With r2SCAN, we obtain for PdAuZnAl [P4mm] a wavelength of the reflectance dip of 520 nm and a reflectivity at the dip of 44 %.

Calculations on the scandium tin nitride Sc7Sn3N2 [I4/mmm] with r2SCAN yield a stiffness matrix element C11 of 200 GPa, a stiffness matrix element C12 of 49.8 GPa, a stiffness matrix element C13 of 46.6 GPa, a stiffness matrix element C33 of 191 GPa, a stiffness matrix element C44 of 35.9 GPa and a stiffness matrix element C66 of 76.4 GPa.

With r2SCAN, we obtain for the tantalum molybdenum arsenide Ta4MoAs4 [I4/m] a stiffness matrix element C16 of 12.9 GPa.

With r2SCAN+rVV10, we obtain for lanthanum monoantimonide (LaSb) [P4/mmm] (remark: metallic, and in good metals electrons carry most of the heat) a Pugh's ratio B/G of 4.22, a longitudinal wave velocity of 3.38 km/s, a speed of sound (transverse waves) of 1.44 km/s, a mean sound velocity vm of 1.62 km/s, a Debye temp. of 156 K and a κ_min of 0.36 W m-1 K-1. In the lab, LaSb (Fm-3m) shows a Debye temperature of 211 K.